{"formula": "La2Co2NiPt", "sg": "Pmma", "case": "Pmma order with 100% unlike pairs", "xc": "DFT-r2SCAN", "density [g/cm³]": 8.809, "mean distance to the nearest neighbour [Å]": 2.590, "lattice constant a [Å]": 8.292, "lattice constant b [Å]": 4.057, "lattice constant c [Å]": 7.279}
{"formula": "Ti2SiCrC4", "sg": "P3m1", "xc": "DFT-r2SCAN", "density [g/cm³]": 3.914, "mean distance to the nearest neighbour [Å]": 1.947, "lattice constant a [Å]": 3.216, "lattice constant c [Å]": 10.60, "mean distance from the Cr site to its 4 nearest neighbours [Å]": 1.937}
{"formula": "CuAgAl2Te4", "sg": "Aem2", "xc": "DFT-r2SCAN", "density [g/cm³]": 5.241, "mean distance to the nearest neighbour [Å]": 2.604, "lattice constant a [Å]": 8.709, "lattice constant b [Å]": 8.676, "lattice constant c [Å]": 12.34}
{"formula": "WPt2Se4STe", "sg": "Cm", "xc": "DFT-r2SCAN", "density [g/cm³]": 8.736, "mean distance to the nearest neighbour [Å]": 2.487, "lattice constant a [Å]": 13.45, "lattice constant b [Å]": 3.580, "lattice constant c [Å]": 8.589, "β of the conventional cell [°]": 105.2}
{"formula": "MoCo4Ga3", "sg": "P4/mmm", "xc": "DFT-PBEsol", "density [g/cm³]": 9.599, "mean distance to the nearest neighbour [Å]": 2.467, "lattice constant a [Å]": 2.740, "lattice constant c [Å]": 12.46, "mean distance from the Mo site to its 8 nearest neighbours [Å]": 2.596}
{"formula": "Zr3Pt2NiGe3", "sg": "P3m1", "xc": "DFT-HSE06", "density [g/cm³]": 9.367, "mean distance to the nearest neighbour [Å]": 2.584, "lattice constant a [Å]": 4.284, "lattice constant c [Å]": 10.49, "mean distance from the Zr site to its first shell of neighbours [Å]": 2.741}
{"formula": "WFe2Zn", "sg": "P4/mmm", "xc": "DFT-PBEsol", "density [g/cm³]": 12.08, "mean distance to the nearest neighbour [Å]": 2.544, "lattice constant a [Å]": 2.684, "lattice constant c [Å]": 6.887, "mean distance from the Fe site to its 12 nearest neighbours [Å]": 2.603}
{"formula": "C10H12P2O8S2", "sg": "P-1", "xc": "r²SCAN+D3(BJ)", "density [g/cm³]": 1.684, "mean distance to the nearest neighbour [Å]": 1.230, "lattice constant a [Å]": 6.994, "lattice constant b [Å]": 7.104, "lattice constant c [Å]": 8.238, "mean distance from the P site to its first shell of neighbours [Å]": 1.414}
{"formula": "PbSnZnSe3", "sg": "P3m1", "xc": "DFT-PBEsol", "density [g/cm³]": 7.195, "mean distance to the nearest neighbour [Å]": 2.831, "lattice constant a [Å]": 4.070, "lattice constant c [Å]": 10.11, "mean distance from the Pb site to its 6 nearest neighbours [Å]": 3.031}
{"formula": "Pb2Zn5S4Se3", "sg": "R3m", "xc": "DFT-HSE06", "density [g/cm³]": 5.282, "mean distance to the nearest neighbour [Å]": 2.465, "lattice constant a [Å]": 3.976, "lattice constant c [Å]": 76.22, "mean distance from the Pb site to its 4 nearest neighbours [Å]": 2.897}
{"formula": "Cu2Pb3Se3Te2", "sg": "R-3m", "xc": "DFT-r2SCAN", "density [g/cm³]": 8.062, "mean distance to the nearest neighbour [Å]": 2.905, "lattice constant a [Å]": 4.123, "lattice constant c [Å]": 52.09, "mean distance from the Cu site to its 6 nearest neighbours [Å]": 2.713}
{"formula": "Nb6Cr5Ni", "sg": "Immm", "xc": "DFT-r2SCAN", "density [g/cm³]": 8.285, "mean distance to the nearest neighbour [Å]": 2.655, "lattice constant a [Å]": 4.369, "lattice constant b [Å]": 6.164, "lattice constant c [Å]": 13.04, "mean distance from the Cr site to its first shell of neighbours [Å]": 2.761}
{"formula": "Lu2O3", "sg": "Cmcm", "xc": "DFT-r2SCAN", "density [g/cm³]": 10.46, "mean distance to the nearest neighbour [Å]": 2.205, "lattice constant a [Å]": 3.173, "lattice constant b [Å]": 10.49, "lattice constant c [Å]": 7.593, "mean distance from the Lu site to its 6 nearest neighbours [Å]": 2.274, "measured": "Lu2O3 (Ia-3): density = 9.4 g/cm³ (powder)"}
{"formula": "K2CaSnSe4", "sg": "P2/m", "xc": "DFT-HSE06", "density [g/cm³]": 3.978, "mean distance to the nearest neighbour [Å]": 2.895, "lattice constant a [Å]": 7.250, "lattice constant b [Å]": 4.171, "lattice constant c [Å]": 7.991, "β of the conventional cell [°]": 107.2}
{"formula": "LaInCl6", "sg": "C2/c", "xc": "rev-vdW-DF2", "density [g/cm³]": 3.195, "mean distance to the nearest neighbour [Å]": 2.633, "lattice constant a [Å]": 12.05, "lattice constant b [Å]": 12.25, "lattice constant c [Å]": 6.662, "β of the conventional cell [°]": 99.68}
{"formula": "KNa3I4", "sg": "Cmmm", "xc": "DFT-PBEsol", "density [g/cm³]": 3.616, "mean distance to the nearest neighbour [Å]": 3.228, "lattice constant a [Å]": 9.307, "lattice constant b [Å]": 13.12, "lattice constant c [Å]": 4.629, "mean distance from the Na site to its 6 nearest neighbours [Å]": 3.247}